DFT results

Calculations on Sr2GeO4 (#33) with r2SCAN yield an ωLO,max of 819 cm-1.
Calculations on Zn2NiSeO6 (#15) with r2SCAN+U and HSE06 yield an ωLO,max of 755 cm-1.
Calculations on Zn2(SeO4)(TeO3) (#4) with r2SCAN yield an ωLO,max of 890 cm-1.
With r2SCAN and r2SCAN+rVV10, we obtain for Ba2Hf3S8 (#12) an ωLO,max of 357 cm-1.
With r2SCAN, we obtain for CaScS2F (#129) an ωLO,max of 472 cm-1.
Calculations on C5H4O4 (#63) with r2SCAN and r2SCAN+rVV10 yield an ωLO,max of 3243 cm-1.
Calculations on LaYO3 (#11) with r2SCAN yield an ωLO,max of 610 cm-1.
With r2SCAN and PBEsol+U, we obtain for CrAsTe (#198) an ωLO,max of 254 cm-1.
Calculations on Cs2Ni(NO3)4 (#2) with r2SCAN+U and HSE06 yield an ωLO,max of 1565 cm-1.
With r2SCAN, we obtain for SrBi6O4(PO4)4 (P-1) an ωLO,max of 1116 cm-1.
With r2SCAN, we obtain for AgPtAsS2 (Cmc21) an ωLO,max of 377 cm-1.
With r2SCAN, we obtain for Cd4Be3Si3O12Te (#218) an ωLO,max of 1005 cm-1.